Computed values

crystal & system & functional & remark & shortest Sn–X distance (X = any atom) [angstrom] \\
\hline
single interstitial Sn atom in a-AlN & charge state +1, averaged over the lowest-energy site in each cell & r²SCAN & this method missed its lab check; a learned potential made the glass & 2.12 \\